Computed values

| compound | symmetry | system | method | remark | result | measured |
|---|---|---|---|---|---|---|
| monoclinic InAlO3 | C2/m | - | SevenNet-0 (machine-learned potential) | - | volume 11.3 Å³/atom | - |
| tetragonal Pb2SnTiO6 | P4/mmm | - | DFT (PBEsol) | doubtful | electron effective mass 0.70 m_e | - |
| rhombohedral potassium sodium niobate | R3m | [0001]–[1-100] shear strain: +3.6% | DFT (PBEsol) | - | energy relative to the unstrained cell 1.679 meV/atom; shear stress 1.402 GPa | - |
| trigonal WSSe | P-3m1 | under biaxial strain of +1% in the (0001) plane | GFN1-xTB (tight binding) | - | volume 18.2 Å³/atom | - |
| CaCu5-type LaCo5 | P6/mmm | +1% biaxial strain in the (0001) plane | CHGNet 0.3.0 (machine-learned potential) | - | energy relative to the unstrained cell 1.349 meV/atom; mean in-plane stress, positive in tension 1.331 GPa | - |
| trigonal chromium(II) bromide | P-3m1 | - | PBE+D3(BJ) | - | magnetic moment 1.33 μB/atom | - |
| monoclinic HfZr2TiN4 | C2/m | - | r2SCAN meta-GGA | - | shortest distance from Hf to its first shell of neighbours 2.211 Å; longest distance from Hf to its first shell of neighbours 2.216 Å | - |
| orthorhombic WMo3Te8 | Imm2 | [001] axis strained uniaxially by +1.5% | HSE06 hybrid DFT | - | computed smallest direct gap 1.240 eV | - |
| hexagonal NaSnP | P63mc | - | r2SCAN meta-GGA | - | formation energy -0.40 eV/atom | - |
| HfO2 | Pca21 | +2.4% biaxial strain in the (010) plane, other dimensions held | WC | - | hole mass (harmonic mean over directions) 2.027 m_e; energy relative to the unstrained cell 18.43 meV/atom; mean in-plane stress, positive in tension 10.18 GPa | - |
| monoclinic MnRuP2 | P21/m | under biaxial strain of -4.5% in the (100) plane | PET-MAD-S 1.6 (machine-learned potential) | - | energy relative to the unstrained cell 64.88 meV/atom; mean in-plane stress, positive in tension -20.94 GPa | - |
| rhombohedral CdPbSe2 | R-3m | - | DFT-LDA | doubtful: the gap is so narrow that the bands may be inverted | hole mass (harmonic mean over directions) 0.370 m_e | - |
| rhombohedral HgZnTe2 | R-3m | - | r2SCAN meta-GGA | - | volume 25.9 Å³/atom | - |
| monoclinic ZrTiGe2Si2 | C2 | under biaxial strain of +3% in the (001) plane | LDA (VWN) | - | density of states within about 0.2 eV of the Fermi level 0.363 states/eV per atom | - |
| ZrZnSi | P-62m | - | DFT (PBE) | - | density of states within about 0.2 eV of the Fermi level 0.310 states/eV per atom | - |
| La2Co3Cu3 | Pmmm | +1.2% biaxial strain in the (001) plane | DFT-LDA | - | lattice constant a 3.658 Å; lattice constant b 3.912 Å; lattice constant c 8.197 Å; density 9.135 g/cm³; mean distance to the nearest neighbour 2.665 Å; shortest distance from Co to its first shell of neighbours 2.647 Å | - |
| orthorhombic Ga2SiO5 | Pnnm | - | DFT (PBE) | doubtful | hole mass (harmonic mean over directions) 4.307 m_e | - |
| monoclinic VSnS4 | C2/m | [001] axis strained uniaxially by +2.4% | PBE+D3(BJ) | - | lattice constant a 12.38 Å; lattice constant b 3.434 Å; lattice constant c 6.415 Å; density 4.202 g/cm³; mean distance to the nearest neighbour 2.413 Å; shortest distance from V to its first shell of neighbours 2.374 Å | - |
| hexagonal TiNbAlC | P-6m2 | under biaxial strain of +0.5% in the (0001) plane | DFT (PBEsol) | - | volume 14.0 Å³/atom | - |
| trigonal Cd3S2Se | P3m1 | (0001)-plane biaxial strain: +1.5%, cell clamped out of plane | PET-OMAD-S (machine-learned potential) | - | energy relative to the unstrained cell 4.542 meV/atom; mean in-plane stress, positive in tension 1.814 GPa | - |
| Cd4Sn3Pb | I-42m | - | DFT (PBEsol) | - | density 8.167 g/cm³; mean distance to the nearest neighbour 2.941 Å; lattice constant a 8.192 Å; lattice constant c 6.138 Å; mean distance from the Cd site to its 6 nearest neighbours 3.065 Å | - |
| rhombohedral chromia | R-3c | under biaxial strain of +1% in the (10-10) plane | r2SCAN meta-GGA | - | largest spin moment on one atom 2.802 μB; energy relative to the unstrained cell 2.157 meV/atom; mean in-plane stress, positive in tension 3.837 GPa | unstrained Cr2O3 (R-3c): ordered moment 2.76 μB (for Cr, extrapolated to 0 K) |
| Al4PAs2Sb | Pmm2 | - | PET-OMat-S (machine-learned potential) | - | elastic Debye temperature 375.7 K | - |
| Ni2TiO4 | Fd-3m | - | WC | - | hole mass (harmonic mean over directions) 1.632 m_e; largest spin moment on one atom 1.511 μB | - |